First-principles data

Li<sub>3</sub>B<sub>7</sub>O<sub>12</sub> [P-1, #2] / DFT-r2SCAN / average QTAIM charge of Li: 0.91 e / average QTAIM charge of B: 2.43 e / average QTAIM charge of O: -1.65 e
Hf<sub>2</sub>Ni<sub>2</sub>Rh<sub>4</sub>C [I4/mmm, #139] / DFT-r2SCAN / average QTAIM charge of Hf: 1.79 e / average QTAIM charge of Ni: -0.14 e / average QTAIM charge of Rh: -0.65 e / average QTAIM charge of C: -0.72 e
C<sub>14</sub>H<sub>15</sub>NO<sub>3</sub> [P2<sub>1</sub>, #4] / r2SCAN+rVV10 / average QTAIM charge of C: 0.27 e / average QTAIM charge of H: 0.06 e / average QTAIM charge of O: -1.16 e / average QTAIM charge of N: -1.17 e
La<sub>5</sub>Rh<sub>3</sub>In<sub>2</sub> [I2<sub>1</sub>3, #199] / DFT-r2SCAN / average QTAIM charge of La: 1.18 e / average QTAIM charge of Rh: -1.61 e / average QTAIM charge of In: -0.54 e
Ca<sub>2</sub>RhPt<sub>3</sub>Al<sub>4</sub> [P-4m2, #115] / DFT-r2SCAN / average QTAIM charge of Ca: 1.45 e / average QTAIM charge of Rh: -1.64 e / average QTAIM charge of Pt: -2.90 e / average QTAIM charge of Al: 1.86 e
CaMnCoSi<sub>2</sub> [I-4m2, #119] / DFT-r2SCAN / average QTAIM charge of Ca: 1.37 e / average QTAIM charge of Mn: 0.30 e / average QTAIM charge of Co: -0.43 e / average QTAIM charge of Si: -0.62 e
La<sub>3</sub>Ni<sub>8</sub>Rh [R-3m, #166] / DFT-r2SCAN / average QTAIM charge of La: 1.29 e / average QTAIM charge of Ni: -0.36 e / average QTAIM charge of Rh: -0.95 e
cubic zirconium(II) hydride / DFT-r2SCAN / average QTAIM charge of Zr: 1.62 e / average QTAIM charge of H: -0.81 e
Sc<sub>2</sub>FeGeC [P4/mmm, #123] / DFT-r2SCAN / average QTAIM charge of Sc: 1.62 e / average QTAIM charge of Fe: 0.32 e / average QTAIM charge of Ge: -1.61 e / average QTAIM charge of C: -1.94 e
TiVAs [Pnma, #62] / DFT-r2SCAN / average QTAIM charge of Ti: 1.23 e / average QTAIM charge of V: 0.53 e / average QTAIM charge of As: -1.76 e
Ba<sub>2</sub>PdPaS<sub>5</sub> [Cmc2<sub>1</sub>, #36] / r2SCAN+rVV10 / average QTAIM charge of Ba: 1.47 e / average QTAIM charge of Pd: 0.12 e / average QTAIM charge of Pa: 2.27 e / average QTAIM charge of S: -1.07 e
Ba<sub>5</sub>Bi<sub>3</sub>Cl [I4/mcm, #140] / r2SCAN+rVV10 / average QTAIM charge of Ba: 1.28 e / average QTAIM charge of Bi: -1.83 e / average QTAIM charge of Cl: -0.88 e
AgMgNiCl<sub>6</sub> [C2/c, #15] / r2SCAN+U / average QTAIM charge of Ag: 0.88 e / average QTAIM charge of Mg: 1.74 e / average QTAIM charge of Ni: 1.18 e / average QTAIM charge of Cl: -0.63 e
Y<sub>3</sub>SiS<sub>2</sub> [P-3m1, #164] / DFT-r2SCAN / average QTAIM charge of Y: 1.75 e / average QTAIM charge of Si: -2.06 e / average QTAIM charge of S: -1.60 e
LiTlPu<sub>2</sub>Te<sub>4</sub> [Cm, #8] / r2SCAN+rVV10 / average QTAIM charge of Li: 0.87 e / average QTAIM charge of Tl: 0.54 e / average QTAIM charge of Pu: 1.60 e / average QTAIM charge of Te: -1.15 e
NiCu<sub>3</sub>Au<sub>2</sub> [Cmmm, #65] / DFT-r2SCAN / average QTAIM charge of Ni: 0.02 e / average QTAIM charge of Cu: 0.24 e / average QTAIM charge of Au: -0.37 e